Computed values

r²SCAN run on (11-20) Ag2 Ga2 Mg1 Sr1 surface [P-3m1], film 9.0 angstroms in thickness finished: mean nearest-neighbour distance = 2.778 Å, vertical distance between the film's topmost and bottommost nuclei = 6.874 Å, minimum atomic pair distance r_min = 2.609 Å
r²SCAN run on Au5 Co2 Ni6 Pd1 [C2] (remark: doubtful: it includes the strain energy of another functional's geometry) finished: ΔHf = 0.12 eV/atom
GGA-PBEsol run on Au4 La1 Y1, (101) slab, thickness ≈ 10 Å, Pd substituted for the outermost Au finished: near-Fermi-level density of states (DOS, window half-width ≈ 0.2 eV) = 0.528 states/eV per atom
r²SCAN run on Ti2Ta2Zn [Fmmm], (001) surface, 11.0 Å film finished: mean nearest-neighbour distance = 2.752 Å, vertical distance between the film's topmost and bottommost nuclei = 8.418 Å, minimum atomic pair distance r_min = 2.747 Å
r²SCAN run on Ga1 In1 Mn2 O6 [R3], Ga-site Si (SiGa), 1 of 4 replaced finished: total spin magnetic moment of the cell = 33 Bohr magnetons, largest atomic spin magnetic moment = 4.225 Bohr magnetons
HSE12s run on (110) Ag1 Al2 V1 surface [P4/mmm], film 7.8 angstroms in thickness (remark: doubtful: it includes the strain energy of another functional's geometry) finished: surface formation energy = 1.59 J/m²
PET-OMat-S (machine-learned potential) run on (100) Cd1 S3 Se2 Zn4 surface [I-4m2], film 3.9 angstroms in thickness finished: surface formation energy = 0.26 J/m²
HSE run on (100) Ba1 Ga1 Ir2 Sn1 surface [P4/nmm], film 8.9 angstroms in thickness finished: work function φ = 3.41 eV
SevenNet-l3i5 (machine-learned potential) run on Co1 Nb1 Ni1 Ru1 [Pmmm], neutral Nb on the Co site (NbCo), 32-atom supercell, referenced to the pure elements finished: defect formation energy = -0.04 eV
GGA-PBEsol run on Al1 Au1 S2 [R-3m] finished: average electron effective mass = 0.29 m_0
GGA-PBEsol run on Ge1 Pd1 Ti1 [P-62m], Ti-site Hf (HfTi), 11.1% Hf substitution finished: near-Fermi-level density of states (DOS, window half-width ≈ 0.4 eV) = 0.614 states/eV per atom
r²SCAN run on (110) Ag1 Au1 Pd1 Sn1 surface [F-43m], film 18.4 angstroms in thickness (remark: doubtful: the cells may differ in a second way, such as a distortion that only some of them made, so their differences needn't come from the stated change) finished: surface formation energy = 0.73 J/m²